| Compound | Space group | System | Theory | Remark | Result | observed |
|---|---|---|---|---|---|---|
| Ni<sub>2</sub>O<sub>5</sub>S | I4<sub>1</sub>/amd | - | HSE06 | the magnetic order is undecided | maximum magnetic moment on an individual atom 1.71 μB; magnetization 0.00 T; energy gain of the FM state over the most stable alternative spin configuration -1 meV per magnetic atom | - |
| RuLa<sub>2</sub>NaO<sub>6</sub> | P2<sub>1</sub>/c | - | r2SCAN | - | maximum altermagnetic splitting ΔE<sub>max</sub> 0.13 eV; average AM spin splitting 0.019 eV; altermagnetic (AM) stabilisation energy ΔE = min(E<sub>non</sub>-AM) − min(E<sub>AM</sub>) 0.0 meV per magnetic atom | - |
| AgK<sub>2</sub>Sb | Cmcm | - | r2SCAN | - | E<sub>form</sub> -0.5 eV/atom | - |
| RbCsO | R-3m | - | G₀W₀@HSE06 | - | min. E<sub>g</sub>^dir (G0W0, HSE06 start) 2.93 eV; smallest vertical gap relative to the band gap E<sub>g</sub>, both from HSE06-based G₀W₀ 0.38 eV | - |
| Fe<sub>2</sub>Mg<sub>2</sub>O<sub>5</sub> | P-3m1 | - | r2SCAN | - | maximum magnetic moment on an individual atom 3.50 μB; magnetization 0.00 T; energy gain of the FM state over the most stable alternative spin configuration -297 meV per magnetic atom | - |
| AlGe4 | Pmma | - | r2SCAN | - | average volume per atom 22 A^3/atom | - |
| Co<sub>3</sub>CrSm<sub>2</sub>Si<sub>4</sub> | P-4m2 | - | r2SCAN | - | D<sub>calc</sub> 6.87 g/cc; ΔE vs. competing phases 29 meV atom⁻¹; total density of states (TDOS) at E<sub>F</sub> 0.47 per eV per atom | - |
| CoMo | P2<sub>1</sub>/m | (014) face | PBEsol | - | γ<sub>surf</sub> 2.9 J/m^2 | - |
| SrGe<sub>2</sub>VO<sub>6</sub> | C2/c | - | r²SCAN+U | - | total magnetic moment per atom 0.0 Bohr magnetons per atom | - |
| AlPtSc<sub>2</sub> | P4/mmm | - | r2SCAN | - | E<sub>form</sub> -0.9 eV/atom | - |
| YAgIn | Pnma | no spin | r2SCAN | - | E<sub>form</sub> -0.5 eV/atom | - |
| BiPtS3 | P-1 | - | r²SCAN+rVV10 | - | E<sub>form</sub> -0.4 eV/atom | - |
| Li<sub>3</sub>MgCO<sub>7</sub>P | P-1 | - | HSE06 | - | average volume per atom 10 A^3/atom | - |
| ordered Sc<sub>0.75</sub>In<sub>0.25</sub>N | P-3m1 | - | r2SCAN | - | total magnetic moment per atom 0.0 Bohr magnetons per atom | - |
| MoSc<sub>2</sub>O<sub>6</sub> | C2/c | - | r2SCAN | - | average volume per atom 12 A^3/atom | - |
| Ba2Y2CuPtO8 | Pnma | - | r²SCAN+U | the magnetic order is undecided | total magnetic moment per atom 0.0 Bohr magnetons per atom | - |
| ZrMo2O8 | C2/c | - | r2SCAN | - | bulk modulus B<sub>0</sub> 103 GPa | ZrMo2O8 (ε): bulk modulus = 74 GPa |
| Ga<sub>3</sub>In<sub>4</sub>Co<sub>3</sub> | Im-3m | - | r2SCAN | - | maximum magnetic moment on an individual atom 1.35 μB; magnetization 0.00 T; absolute value of the spin polarization at E<sub>F</sub> 0.00 %; energy gain of the FM state over the most stable alternative spin configuration -40 meV per magnetic atom | - |
| CrMnF<sub>7</sub> | C2 | - | r²SCAN+U+rVV10 | the magnetic order is undecided | maximum magnetic moment on an individual atom 3.27 μB; magnetization 0.66 T; energy gain of the FM state over the most stable alternative spin configuration 0.0 meV per magnetic atom | - |
| Ti<sub>3</sub>Mg<sub>2</sub> | P4/nmm | - | r2SCAN | - | D<sub>calc</sub> 3.35 g/cc; ΔE vs. competing phases 31 meV atom⁻¹; cohesive energy of the solid 3.46 eV/atom; total density of states (TDOS) at E<sub>F</sub> 0.48 per eV per atom | - |
| AlTlTe<sub>2</sub> | I-42d | - | r2SCAN | - | total magnetic moment per atom 0.0 Bohr magnetons per atom | - |
| MnIr4Ga3 | R-3m | - | r2SCAN | - | E<sub>form</sub> -0.5 eV/atom | - |
| Mn<sub>7</sub>Ca<sub>6</sub>NaTe<sub>14</sub> | P-3 | double counting: fixed, bands: r2scan, kelvin: 600 | r²SCAN+DMFT at 600 K with a fixed double counting, paramagnetic | - | DMFT-calculated electronic gap of the paramagnet 0.0 eV; largest screened local moment along one axis from paramagnetic DMFT 4.51 μB; largest equal-time local moment ⟨m_z²⟩^(1/2) from dynamical mean-field theory (DMFT) 4.56 μB | - |
| PtSi<sub>2</sub>P<sub>4</sub> | P-3m1 | - | r²SCAN+rVV10 | - | average volume per atom 20 A^3/atom | - |